HSE06 on r2SCAN geometries gives a Ga atom (bonded to 5 O; 3.13 Å from the defect) at an O vacancy holding two H (charge 0; as two H on metals; the missing O was bonded to 3 In and 1 Ga; nearest metals Ga at 1.9 Å, In at 2.2 Å, In at 2.3 Å, In at 2.5 Å and In at 3.4 Å) in indium gallium oxide (amorphous, 2 In per 1 Ga) (remark: such values missed their lab check; a learned potential made the glass; the sign means little, as η is near 1) a nuclear quadrupole coupling constant C_Q of ⁷¹Ga of 12.7 MHz.
LAK on r2SCAN geometries gives a Ga atom (bonded to 5 O; 3.61 Å from the defect) at an O vacancy (charge +2; the missing O was bonded to 1 Ga and 2 Zn; nearest metals Zn at 2.2 Å, Zn at 2.4 Å, Ga at 2.5 Å, Ga at 2.7 Å and Ga at 2.7 Å) in a-InGaZnO4 (cooling rate 270 K/ps) (remark: such values missed their lab check; a learned potential made the glass; includes a lasting rearrangement of the glass) a nuclear quadrupole coupling constant C_Q of ⁷¹Ga of 22.1 MHz.